First-principles data

DFT-r2SCAN gives orthorhombic Ag1 Cu2 F5 [Cmcm] an a-axis hole effective mass of 1.5 mₑ.
r²SCAN+rVV10 predicts that orthorhombic Fr2 Pd3 S4 [Fmmm] has a hole effective mass along the b axis of 3.7 mₑ, a mh* (∥ c) of 3.9 mₑ and an a-axis hole effective mass of 4.0 mₑ.
r²SCAN+rVV10 predicts that orthorhombic C12H8Cl2N4Ni [Fdd2] has a mh* (∥ c) of 6.8 mₑ.
r²SCAN+rVV10 predicts that monoclinic Al1 Bi2 Br1 Cl4 Te2 [C2/c] has a hole effective mass along the b axis of 0.51 mₑ and a mh* (∥ c) of 0.89 mₑ.
r²SCAN+rVV10 gives Rb2Hg2SnTe4 [C2/m] a hole effective mass along the b axis of 0.35 mₑ, an effective hole mass along a direction tilted 2° from the c axis of 0.76 mₑ and a hole effective mass at 2° from the a* axis of 24 mₑ.
r²SCAN+rVV10 predicts that LiBC2O4F2·2H2O [P21/c] has a mh* (∥ c) of 8.5 mₑ and a hole effective mass along the b axis of 21 mₑ.
DFT-r2SCAN predicts that orthorhombic Al1 O4 V1 [Pnc2] has a mh* (∥ c) of 2.4 mₑ, an a-axis hole effective mass of 4.0 mₑ and a hole effective mass along the b axis of 8.3 mₑ.
r²SCAN+rVV10 predicts that Ga(NH3)3F3 [P21/c] has a hole effective mass along the b axis of 9.1 mₑ and an a-axis hole effective mass of 29 mₑ.
r²SCAN+rVV10 gives C13H15N3O2 [P-1] a mh* at 15° from [110] of 2.8 mₑ, a hole effective mass mh* at 22° from [100] of 9.4 mₑ and a hole effective mass at 4° from the normal to the ab plane of 32 mₑ.
r²SCAN+rVV10 gives orthorhombic Br1 H1 Pt1 [Ama2] an a-axis hole effective mass of 1.2 mₑ, a hole effective mass along the b axis of 2.8 mₑ and a mh* (∥ c) of 3.1 mₑ.
r²SCAN+rVV10 gives monoclinic C5H5AgN2O4 [C2/c] a hole effective mass along the b axis of 17 mₑ.
DFT-r2SCAN predicts that monoclinic Cr1 Cu1 S4 Zr1 [Cm] has a hole effective mass at 13° from the normal to the ab plane of 1.0 mₑ, a hole effective mass mh* at 13° from [100] of 1.5 mₑ and a hole effective mass along the b axis of 1.8 mₑ.